Calculated properties

Task: estimate the r2SCAN result for Zr3Ru2Si4 (C2/m).
Answer: ρλ product along the least favorable axis 41.7 ×10⁻¹⁶ Ω m²